Calculated properties

Compound & System & Functional & Remark & Size of the quadrupole coupling C_Q of ¹⁷O (mean over 32 sites) [MHz] & Size of the quadrupole coupling C_Q of ¹⁷O (lowest of 32 sites) [MHz] & Size of the quadrupole coupling C_Q of ¹⁷O (highest of 32 sites) [MHz] & Scatter (1σ) of the size of the quadrupole coupling C_Q of ¹⁷O (over 32 sites) [MHz] & Size of the quadrupole coupling C_Q of ¹⁷O (mean over the 5 sites where it's bonded to 1 Ga and 1 Zn) [MHz] & Size of the quadrupole coupling C_Q of ¹⁷O (mean over the 3 sites where it's bonded to 2 In) [MHz] \\
\hline
InGaZnO$_{4}$ (amorphous, low density, 5.53 g/cm³) & hydroxyl's O at interstitial H (charge -1; with two electrons trapped on metals) & HSE06 on r2SCAN geometries & such values missed their lab check; a learned potential made the glass; some sites may ionize in a larger cell; some sites aren't minima in HSE06; most sites include a lasting rearrangement of the glass; most sites are probably less stable than at charge +1 & 5.93 & 3.87 & 7.38 & 0.90 & 6.66 & 5.90 \\